We ran HSE06 ΔSCF on an Al atom (bonded to 4 O at 1.73 to 1.81 Å; 1.8 Å from the defect's centre; 1.5 Å into the amorphous Al2O3 from the interface at the Ga face (0001) of GaN) at an O vacancy (charge +2; 2.7 Å into the amorphous Al2O3 from the interface at the Ga face (0001) of GaN) in a stack of (0001) GaN capped with Al2O3 (remark: atoms' shifts narrowly missed their lab check; one small model of the interface; the glass has partly ordered; includes a wider rearrangement of the stack; atoms move off their sites; the frozen core made Al's shifts 12% off in test molecules) and found that its Al 2p XPS peak shift toward higher binding energy from the average position inside the amorphous Al2O3 before the defect is introduced is -0.06 eV.
We ran PBEsol ΔSCF on HSE06 geometries on an Al atom (bonded to 6 O at 1.82 to 2.11 Å; 3.4 Å into the amorphous Al2O3 from the interface) in a stack of Al2O3 on In-terminated InAs(001) (remark: atoms' shifts narrowly missed their lab check; one small model of the interface; the frozen core made Al's shifts 12% off in test molecules) and found that its Al 2p binding energy shift relative to the average inside the amorphous Al2O3 is 0.22 eV, its Al 2p BE shift due to initial-state effects, relative to the average BE inside the a-Al2O3 layer is 0.36 eV and its core-hole screening contribution to the Al 2p shift with respect to the average line in the interior of the amorphous Al2O3 is -0.14 eV.
When an Al atom (bonded to 5 O at 1.76 to 2.00 Å; 2.2 Å from the defect's centre; 4.0 Å into the amorphous Al2O3 from the electrode's outer plane) at an O vacancy (3.9 Å into the amorphous Al2O3 from the electrode's outer plane) in a stack of metal-insulator-metal stack (amorphous Al2O3, TiN(001) electrodes, O excess of 5.2 atoms/nm²) is calculated with PBEsol ΔSCF on r²SCAN geometries (remark: atoms' shifts narrowly missed their lab check; one small model of the interface; the stack has a lower, rebuilt form; the shift's zero is unsure by a few tenths of an eV; the frozen core made Al's shifts 12% off in test molecules), the Al 2p CLS vs. the mean BE 3–5.5 Å from the metal in defect-free a-Al2O3 is 0.03 eV, the Al 2p core-level shift in the initial-state approximation, referenced to the average over sites 3–5.5 Å from the metal in defect-free a-Al2O3 is 0.10 eV and the Al 2p core-level shift due to final-state effects, taking as reference the mean line 3 to 5.5 Å from the metal in the defect-free amorphous Al2O3 layer is -0.07 eV.
When an Al atom (bonded to 4 O at 1.74 to 1.77 Å; 5.4 Å into the amorphous Al2O3 from the interface) in a stack of Al2O3 on SiO2 (both amorphous) is calculated with PBEsol ΔSCF on HSE06 geometries (remark: atoms' shifts narrowly missed their lab check; one small model of the interface; the frozen core made Al's shifts 12% off in test molecules), the Al 2p binding energy shift relative to the average inside the amorphous Al2O3 is -0.59 eV, the Al 2p BE shift due to initial-state effects, relative to the average BE inside the a-Al2O3 layer is -0.60 eV and the core-hole screening contribution to the Al 2p shift with respect to the average line in the interior of the amorphous Al2O3 is 0.01 eV.
When an Al atom (bonded to 4 O at 1.74 to 1.88 Å; 2.7 Å from the defect's centre; 5.0 Å into the amorphous Al2O3 from the interface) at an O vacancy with added N (charge +1; 5.2 Å into the amorphous Al2O3 from the interface) in a stack of amorphous Al2O3 on amorphous In3GaZn2O8 is calculated with HSE06 ΔSCF (remark: atoms' shifts narrowly missed their lab check; one small model of the interface; includes a wider rearrangement of the stack; the frozen core made Al's shifts 12% off in test molecules), the defect-induced shift in the Al 2p binding energy of the same atom is 0.51 eV.
When a pair made of substitutional aluminum on the silicon site and substitutional sulfur on the oxygen site in α-quartz silica (charge -1, atom: Al with 3 O at 1.71 to 1.73 Å and 1 S at 2.21 Å, part of the defect) is calculated with r²SCAN ΔSCF (remark: such values missed their lab check, which had only other elements), the Al 2p BE shift referenced to the aluminum-on-silicon defect with charge -1 is 0.09 eV, the initial-state contribution to the Al 2p core-level shift relative to substitutional Al on the Si site in charge state -1 is 0.41 eV and the final-state contribution to the Al 2p core-level shift relative to Al on the Si site in charge state -1 is -0.32 eV.
When an Al atom (bonded to 5 O at 1.69 to 2.02 Å; 2.4 Å into the amorphous Al2O3 from the interface) in a stack of Al2O3 (amorphous) on WSe2 (monolayer) is calculated with PBEsol ΔSCF on HSE06+D3(BJ) geometries (remark: atoms' shifts narrowly missed their lab check; one small model of the interface; the frozen core made Al's shifts 12% off in test molecules), the Al 2p binding energy shift relative to the average inside the amorphous Al2O3 is -0.63 eV, the Al 2p BE shift due to initial-state effects, relative to the average BE inside the a-Al2O3 layer is -0.57 eV and the core-hole screening contribution to the Al 2p shift with respect to the average line in the interior of the amorphous Al2O3 is -0.06 eV.
We ran HSE06 ΔSCF on r²SCAN geometries on a pair made of substitutional aluminum on the indium site and substitutional carbon on the oxygen site in bixbyite indium(III) oxide [Ia-3] (charge +2, on the In site with 6 O at 2.13 to 2.23 Å, atom: Al with 3 O at 1.77 to 1.78 Å, 1 C at 1.91 Å and 2 In at 2.85 to 2.87 Å, part of the defect) (remark: such values missed their lab check, which had only other elements) and found that its Al 2p BE shift referenced to the aluminum-on-indium defect with charge 0 is -0.02 eV.
We ran HSE06 ΔSCF on r²SCAN geometries on a pair made of substitutional carbon on the nitrogen site and substitutional germanium on the aluminum site in AlN (aluminum nitride) (charge 0, atom: Al with 3 N at 1.90 to 1.91 Å and 1 C at 1.92 Å, 1.9 Å from the defect) (remark: such values missed their lab check, which had only other elements) and found that its Al 2p XPS chemical shift relative to the defect-free host is -0.63 eV.
When substitutional indium on the aluminum site in sapphire (aluminum oxide) (charge 0, atom: Al with 6 O at 1.86 to 1.96 Å, 3.7 Å from the defect) is calculated with PBEsol ΔSCF on r²SCAN geometries (remark: such values missed their lab check, which had only other elements), the Al 2p XPS chemical shift relative to the defect-free host is 0.05 eV.
When an Al atom (bonded to 4 O at 1.74 to 1.81 Å; 3.0 Å from the defect's centre; 1.3 Å into the amorphous Al2O3 from the interface) at an O vacancy (charge +2; 2.0 Å into the amorphous Al2O3 from the interface) in a stack of amorphous Al2O3 on amorphous InGaZnO4 is calculated with HSE06 ΔSCF (remark: atoms' shifts narrowly missed their lab check; one small model of the interface; includes a wider rearrangement of the stack; the frozen core made Al's shifts 12% off in test molecules; not converged with the cell's size), the Al 2p XPS peak shift toward higher binding energy from the average position inside the amorphous Al2O3 before the defect is introduced is 0.60 eV.
When an Al atom (bonded to 3 O at 1.84 to 1.86 Å and 1 Zr at 3.18 Å; 1.6 Å from the defect's centre; 0.2 Å into the amorphous ZrO2 from the interface) at an O vacancy (charge 0; 1.7 Å into the amorphous ZrO2 from the interface) in a stack of ZrO2 on Al2O3 (both amorphous) is calculated with r²SCAN ΔSCF on HSE06 geometries (remark: atoms' shifts narrowly missed their lab check; one small model of the interface; the frozen core made Al's shifts 12% off in test molecules; includes this model's interface dipole), the Al 2p XPS peak shift toward higher binding energy from the average position inside the amorphous Al2O3 before the defect is introduced is -0.75 eV.
We ran PBEsol ΔSCF on HSE06+D3(BJ) geometries on an Al atom (bonded to 4 O at 1.72 to 1.79 Å; 5.6 Å into the amorphous Al2O3 from the interface) in a stack of Al2O3 (amorphous) on MoS2 (monolayer) (remark: atoms' shifts narrowly missed their lab check; one small model of the interface; the frozen core made Al's shifts 12% off in test molecules) and found that its Al 2p binding energy shift relative to the average inside the amorphous Al2O3 is -0.06 eV, its Al 2p BE shift due to initial-state effects, relative to the average BE inside the a-Al2O3 layer is -0.13 eV and its core-hole screening contribution to the Al 2p shift with respect to the average line in the interior of the amorphous Al2O3 is 0.07 eV.
We ran PBEsol ΔSCF on HSE06 geometries on an Al atom (bonded to 6 O at 1.81 to 2.02 Å; 2.1 Å into the amorphous Al2O3 from the interface) in a stack of Al2O3 on InGaZn4O7 (both amorphous) (remark: atoms' shifts narrowly missed their lab check; one small model of the interface; the frozen core made Al's shifts 12% off in test molecules) and found that its Al 2p binding energy shift relative to the average inside the amorphous Al2O3 is -0.45 eV, its Al 2p BE shift due to initial-state effects, relative to the average BE inside the a-Al2O3 layer is -0.28 eV and its core-hole screening contribution to the Al 2p shift with respect to the average line in the interior of the amorphous Al2O3 is -0.17 eV.
When an Al atom (bonded to 4 O at 1.74 to 1.86 Å; 2.3 Å from the defect's centre; 4.1 Å into the amorphous Al2O3 from the interface at the N face (000-1) of Al0.25Ga0.75N) at an O vacancy (charge 0; 3.2 Å into the amorphous Al2O3 from the interface at the N face (000-1) of Al0.25Ga0.75N) in a stack of Al2O3 on Al0.25Ga0.75N(0001) is calculated with r²SCAN ΔSCF on HSE06 geometries (remark: atoms' shifts narrowly missed their lab check; one small model of the interface; the glass has partly ordered; the frozen core made Al's shifts 12% off in test molecules), the defect-induced shift in the Al 2p binding energy of the same atom is -0.50 eV.
When Al on Si's site next to a vacancy of C in 4H-SiC [P63mc] (4H polytype, charge +1, on the C site with 4 Si at 1.89 Å and the Si site with 4 C at 1.88 to 1.89 Å, atom: Al with 3 C at 1.93 Å, part of the defect) is calculated with PBEsol ΔSCF on r²SCAN geometries (remark: such values missed their lab check, which had only other elements), the Al 2p BE shift referenced to the aluminum-on-silicon defect with charge -1 is 1.52 eV.
We ran LAK ΔSCF on r²SCAN geometries on an Al atom (bonded to 3 O at 1.74 to 1.83 Å and 1 Pt at 2.46 Å; 2.3 Å into the amorphous Al2O3 from the electrode's outer plane) in a stack of amorphous Al2O3 film between (111)-oriented platinum electrodes (remark: atoms' shifts narrowly missed their lab check; one small model of the interface; the shift's zero is unsure by a few tenths of an eV; the frozen core made Al's shifts 12% off in test molecules) and found that its aluminum 2p binding energy minus its average over the amorphous Al2O3 region 3 to 5.5 Å away from the metal is -0.61 eV.
We ran PBEsol ΔSCF on HSE06 geometries on an Al atom (bonded to 5 O at 1.81 to 1.92 Å; 0.5 Å into the amorphous Al2O3 from the interface) in a stack of HfO2 on Al2O3 (both amorphous) (remark: atoms' shifts narrowly missed their lab check; one small model of the interface; the frozen core made Al's shifts 12% off in test molecules) and found that its Al 2p binding energy shift relative to the average inside the amorphous Al2O3 is -0.13 eV, its Al 2p BE shift due to initial-state effects, relative to the average BE inside the a-Al2O3 layer is 0.10 eV and its core-hole screening contribution to the Al 2p shift with respect to the average line in the interior of the amorphous Al2O3 is -0.23 eV.
We ran LAK ΔSCF on r²SCAN geometries on an Al atom (bonded to 3 O at 1.77 to 1.85 Å and 2 Ru at 2.52 to 2.92 Å; 2.3 Å into the amorphous Al2O3 from the electrode's outer plane) in a stack of amorphous Al2O3 film between (0001)-oriented ruthenium electrodes (remark: atoms' shifts narrowly missed their lab check; one small model of the interface; the stack has a lower, rebuilt form; the shift's zero is unsure by a few tenths of an eV; the frozen core made Al's shifts 12% off in test molecules) and found that its aluminum 2p binding energy minus its average over the amorphous Al2O3 region 3 to 5.5 Å away from the metal is -1.14 eV.
When an Al atom (bonded to 4 O at 1.75 to 1.80 Å; 2.3 Å into the amorphous Al2O3 from the interface) in a stack of Al2O3 on As-terminated GaAs(001) is calculated with PBEsol ΔSCF on HSE06 geometries (remark: atoms' shifts narrowly missed their lab check; one small model of the interface; the frozen core made Al's shifts 12% off in test molecules), the Al 2p binding energy shift relative to the average inside the amorphous Al2O3 is 0.08 eV, the Al 2p BE shift due to initial-state effects, relative to the average BE inside the a-Al2O3 layer is 0.29 eV and the core-hole screening contribution to the Al 2p shift with respect to the average line in the interior of the amorphous Al2O3 is -0.21 eV.
When an Al atom (bonded to 4 O at 1.72 to 1.78 Å; 5.6 Å into the amorphous Al2O3 from the interface) in a stack of Al2O3 on Ge(001) is calculated with HSE06 ΔSCF (remark: atoms' shifts narrowly missed their lab check; one small model of the interface; the frozen core made Al's shifts 12% off in test molecules), the Al 2p binding energy shift relative to the average inside the amorphous Al2O3 is -0.53 eV.
We ran PBEsol ΔSCF on r²SCAN geometries on a pair made of substitutional aluminum on the zirconium site and substitutional aluminum on the zirconium site in ordered Hf0.5Zr0.5O2 [Pc] (polar orthorhombic phase, Hf and Zr in alternate (001) planes, charge -2, atom: Al with 6 O at 1.90 to 2.15 Å, part of the defect) (remark: such values missed their lab check, which had only other elements) and found that its Al 2p BE shift referenced to the aluminum-on-hafnium defect with charge -1 is -0.21 eV.
We ran r²SCAN ΔSCF on HSE06 geometries on an Al atom (bonded to 4 O at 1.72 to 1.81 Å; 5.8 Å into the amorphous Al2O3 from the interface) in a stack of Al2O3 film on the Ga-terminated GaSb(001) substrate (remark: atoms' shifts narrowly missed their lab check; one small model of the interface; the frozen core made Al's shifts 12% off in test molecules) and found that its Al 2p binding energy shift relative to the average inside the amorphous Al2O3 is -0.07 eV.
When an Al atom (bonded to 5 O at 1.82 to 1.95 Å; 2.9 Å into the amorphous Al2O3 from the interface) in a stack of a-Al2O3/SnO(001) is calculated with r²SCAN ΔSCF on HSE06+D3(BJ) geometries (remark: atoms' shifts narrowly missed their lab check; one small model of the interface; the frozen core made Al's shifts 12% off in test molecules), the Al 2p binding energy shift relative to the average inside the amorphous Al2O3 is 0.80 eV.